Formula; Symmetry; Case; Theory; Surface formation energy [J/m^2]
LaAuSb2; P4/nmm; (111) surface; r2SCAN+rVV10; 0.92
2H-MoS2; P63/mmc; (0001) surface; r2SCAN+D4; 0.17
AlLa3; Pm-3m, #221; (111) face; DFT (PBE); 0.75
CuReZr2; Fm-3m, #225; (331) face; r2SCAN+rVV10; 2.29